r2SCAN+U predicts that Al2GeO5 in Pnnm has an enthalpy of formation of -2.8 eV atom⁻¹.
r2SCAN+U gives monoclinic Cr(SO4)F in C2/c an enthalpy of formation of -2.0 eV atom⁻¹.
r²SCAN predicts that orthorhombic platinum oxide Pt2O3 in Cmc2_1 has an enthalpy of formation of -0.5 eV atom⁻¹.
r²SCAN gives tetragonal Cu6ZnSn intermetallic in I4_1/amd an enthalpy of formation of 0.0 eV atom⁻¹.
r²SCAN predicts that CrS in Fm-3m has an enthalpy of formation of -0.9 eV atom⁻¹. Experimentally, CrS (monoclinic, C2/c) has a formation enthalpy of -155.6 kJ/mol (298 K).
r2SCAN+rVV10 gives monoclinic ruthenium tungsten oxide Ru2WO7 in P2_1/c an enthalpy of formation of -1.6 eV atom⁻¹.
r²SCAN gives monoclinic magnesium vanadium oxide MgV6O15 in Cm an enthalpy of formation of -2.6 eV atom⁻¹.
r²SCAN gives cubic tantalum manganese carbide Ta15MnC16 in Im-3m an enthalpy of formation of -0.6 eV atom⁻¹.
r²SCAN gives ScTaMn4 in R3m an enthalpy of formation of 0.0 eV atom⁻¹.
r2SCAN+rVV10 predicts that Sc3InSe6 in C2/m has an enthalpy of formation of -1.6 eV atom⁻¹.
r²SCAN gives hexagonal HfW2 intermetallic in P6_3/mmc (spin polarization neglected) an enthalpy of formation of -0.1 eV atom⁻¹.
r²SCAN predicts that triclinic gold hafnium oxide Au2HfO5 in P-1 has an enthalpy of formation of -1.4 eV atom⁻¹.